First-principles data

At the HSE06 at r2SCAN's lattice level, Hf on Si's site next to interstitial O in α-quartz SiO2 in P3221 (charge 0, C1 symmetry, atom: the defect's O, with 1 O and 1 Hf as neighbours) shows an Einstein frequency along the stiffest axis (all other atoms fixed) of 689 cm^-1.

According to PBEsol at r2SCAN's lattice, the N–O complex (N_C–O_C) in cubic C in Fd-3m (charge +1, C3v symmetry, atom: the defect's N, with 3 C as neighbours) has an Einstein frequency along the stiffest axis (all other atoms fixed) of 975 cm^-1.

At the DFT (r2SCAN) level, a N interstitial (N_i) in monoclinic Ga2O3 (charge +2, C1 symmetry, atom: the defect's N, with 2 O and 1 Ga as neighbours) shows an Einstein frequency along the stiffest axis (all other atoms fixed) of 1039 cm^-1, a middle principal Einstein frequency of the atom with the rest of the lattice held fixed of 783 cm^-1 and a lowest vibrational wavenumber from the single-atom partial Hessian (all other atoms frozen) of 301 cm^-1.

At the PBEsol at r2SCAN's lattice level, the N–Nb complex (N_O–Nb_Zr) in monoclinic O2Zr in P21/c (charge 0, at a 4-fold site of O, C1 symmetry, atom: the defect's N, with 1 Nb, 3 Zr and 4 O as neighbours) shows an Einstein frequency along the stiffest axis (all other atoms fixed) of 661 cm^-1.

According to DFT (r2SCAN), the Si–Li complex (Si_Hf–Li_i) in monoclinic HfO2 in P21/c (charge -1, C1 symmetry, atom: the defect's Li, with 5 O, 1 Si and 4 Hf as neighbours) has an Einstein frequency along the stiffest axis (all other atoms fixed) of 596 cm^-1, a middle principal Einstein frequency of the atom with the rest of the lattice held fixed of 472 cm^-1 and a lowest vibrational wavenumber from the single-atom partial Hessian (all other atoms frozen) of 443 cm^-1.

At the DFT (r2SCAN) level, the Ga–H complex (Ga_Si–H_i) in zincblende GeSi (an ordered alloy, charge 0, Cs symmetry, atom: the defect's H, with 1 Ge and 1 Ga as neighbours) shows an Einstein frequency along the stiffest axis (all other atoms fixed) of 2175 cm^-1 and a middle principal Einstein frequency of the atom with the rest of the lattice held fixed of 330 cm^-1.

At the DFT (r2SCAN) level, a H interstitial (H_i) in hexagonal GaN (charge +1, C3v symmetry, atom: the defect's H, with 1 N and 1 Ga as neighbours) shows an Einstein frequency along the stiffest axis (all other atoms fixed) of 3467 cm^-1, a middle principal Einstein frequency of the atom with the rest of the lattice held fixed of 573 cm^-1 and a lowest vibrational wavenumber from the single-atom partial Hessian (all other atoms frozen) of 571 cm^-1.

At the DFT (r2SCAN) level, the C–C complex (C_Al–C_Al) in alpha-Al2O3 (charge -4, C1 symmetry, atom: one of the defect's two C, with 1 C and 2 O as neighbours) shows an Einstein frequency along the stiffest axis (all other atoms fixed) of 1439 cm^-1, a middle principal Einstein frequency of the atom with the rest of the lattice held fixed of 951 cm^-1 and a lowest vibrational wavenumber from the single-atom partial Hessian (all other atoms frozen) of 526 cm^-1.

At the PBEsol at r2SCAN's lattice level, a C interstitial (C_i) in β-N4Si3 (charge -2, C1 symmetry, atom: the defect's C, with 1 N and 3 Si as neighbours) shows an Einstein frequency along the stiffest axis (all other atoms fixed) of 913 cm^-1.

At the DFT (r2SCAN) level, the O–H complex (O_C–H_i) in 4H-CSi (4H polytype, charge +1, C1 symmetry, atom: the defect's O, with 3 Si and 1 H as neighbours) (remark: the structure may be metastable in r2SCAN) shows an Einstein frequency along the stiffest axis (all other atoms fixed) of 608 cm^-1, a middle principal Einstein frequency of the atom with the rest of the lattice held fixed of 529 cm^-1 and a lowest vibrational wavenumber from the single-atom partial Hessian (all other atoms frozen) of 370 cm^-1.

At the DFT (r2SCAN) level, Al on Si's site in diamond cubic Si in Fd-3m (charge -1, Td symmetry, atom: the defect's Al, with 4 Si as neighbours) shows an Einstein frequency along the stiffest axis (all other atoms fixed) of 345 cm^-1, a middle principal Einstein frequency of the atom with the rest of the lattice held fixed of 345 cm^-1, a lowest vibrational wavenumber from the single-atom partial Hessian (all other atoms frozen) of 341 cm^-1 and an Einstein frequency along the stiffest axis (all other atoms fixed, 64-site supercell, single k-point) of 352 cm^-1.

At the DFT (r2SCAN) level, the N–N complex (N_O–N_O) in cuprite Cu2O (charge -1, D2d symmetry, atom: one of the defect's two N, with 4 Cu as neighbours) (remark: a nearby empty level may soften the modes too much) shows an Einstein frequency along the stiffest axis (all other atoms fixed) of 645 cm^-1, a middle principal Einstein frequency of the atom with the rest of the lattice held fixed of 642 cm^-1 and a lowest vibrational wavenumber from the single-atom partial Hessian (all other atoms frozen) of 637 cm^-1.

At the DFT (r2SCAN) level, N on Ge's site next to P on Ge's site in diamond-cubic Ge in Fd-3m (at the measured lattice, charge 0, C3v symmetry, atom: the defect's N, with 3 Ge as neighbours) shows an Einstein frequency along the stiffest axis (all other atoms fixed) of 556 cm^-1, a middle principal Einstein frequency of the atom with the rest of the lattice held fixed of 555 cm^-1 and a lowest vibrational wavenumber from the single-atom partial Hessian (all other atoms frozen) of 233 cm^-1.

According to DFT (r2SCAN), the H–O complex (H_i–O_i) in monoclinic GaInO4Zn in P2/m (Ga and Zn ordered in rows, charge -1, C1 but nearly Cs symmetry, atom: the defect's H, with 1 O as neighbours) (remark: the defect has a further local mode, which wasn't calculated) has an Einstein frequency along the stiffest axis (all other atoms fixed) of 3689 cm^-1, a middle principal Einstein frequency of the atom with the rest of the lattice held fixed of 796 cm^-1 and a lowest vibrational wavenumber from the single-atom partial Hessian (all other atoms frozen) of 653 cm^-1.

At the DFT (r2SCAN) level, the O–vacancy complex (O_Se–Va_W) in 2H-Se2W in P63/mmc (2H polytype, at the measured lattice, charge 0, Cs symmetry, atom: the defect's O, with 2 W as neighbours) (remark: the ground state's spin is unsure) shows an Einstein frequency along the stiffest axis (all other atoms fixed) of 584 cm^-1, a middle principal Einstein frequency of the atom with the rest of the lattice held fixed of 441 cm^-1 and a lowest vibrational wavenumber from the single-atom partial Hessian (all other atoms frozen) of 305 cm^-1.

At the DFT (r2SCAN) level, O on N's site next to interstitial H in Si2N2O in Cmc21 (charge 0, C1 symmetry, atom: the defect's H, with 1 Si as neighbours) shows an Einstein frequency along the stiffest axis (all other atoms fixed) of 2328 cm^-1, a middle principal Einstein frequency of the atom with the rest of the lattice held fixed of 1044 cm^-1 and a lowest vibrational wavenumber from the single-atom partial Hessian (all other atoms frozen) of 815 cm^-1.